V$_7$Sn (space group #139) | DFT (PBEsol) | volumetric mass density: 7.10 g/cc | formation energy with respect to competing phases: 24 meV/atom | electronic density of states at the Fermi level N(E$_F$): 1.45 per eV per atom
Heusler Ni2ZrGa (space group Fm-3m) | r2SCAN+rVV10 | volumetric mass density: 8.38 g/cc | formation energy with respect to competing phases: 62 meV/atom | cohesive energy: 5.26 eV per atom | electronic density of states at the Fermi level N(E$_F$): 0.80 per eV per atom
Y$_3$AlSe$_6$ (space group #36) | r2SCAN+rVV10 | volumetric mass density: 4.95 g/cc | formation energy with respect to competing phases: 2 meV/atom | cohesive energy: 5.19 eV per atom
CsNa$_5$Hg$_3$ (space group #63) | r2SCAN meta-GGA | volumetric mass density: 4.46 g/cc | formation energy with respect to competing phases: 39 meV/atom | cohesive energy: 0.98 eV per atom | electronic density of states at the Fermi level N(E$_F$): 0.47 per eV per atom
Ti$_5$Si$_3$B (space group #193) | r2SCAN meta-GGA | volumetric mass density: 4.42 g/cc | cohesive energy: 5.67 eV per atom | electronic density of states at the Fermi level N(E$_F$): 0.704 per eV per atom
CaBi$_4$O$_8$ (space group #2) | r2SCAN meta-GGA | volumetric mass density: 7.66 g/cc | formation energy with respect to competing phases: 130 meV/atom | cohesive energy: 4.01 eV per atom
Cd$_{36}$BSe$_{24}$S$_{12}$ (space group #1), non-spin-polarized | r2SCAN+rVV10 | volumetric mass density: 5.34 g/cc | cohesive energy: 2.81 eV per atom | electronic density of states at the Fermi level N(E$_F$): 0.035 per eV per atom
CaWF$_6$ (space group #148) | r2SCAN meta-GGA | volumetric mass density: 4.14 g/cc | formation energy with respect to competing phases: 69 meV/atom | cohesive energy: 5.12 eV per atom
Y$_{16}$Hf$_{15}$AsO$_{56}$ (space group #166) | DFT (PBEsol) | volumetric mass density: 7.51 g/cc | formation energy with respect to competing phases: 60 meV/atom
Ba$_3$P$_2$O$_6$ (space group #166), non-spin-polarized | r2SCAN meta-GGA | volumetric mass density: 5.01 g/cc | cohesive energy: 5.52 eV per atom
In$_{24}$RuAs$_7$Se$_{24}$ (space group #1) | r2SCAN+rVV10 | volumetric mass density: 5.53 g/cc | formation energy with respect to competing phases: 77 meV/atom | cohesive energy: 3.32 eV per atom
SmPdIn (space group P-62m) | r2SCAN meta-GGA | volumetric mass density: 9.13 g/cc | formation energy with respect to competing phases: -41 meV/atom | electronic density of states at the Fermi level N(E$_F$): 0.88 per eV per atom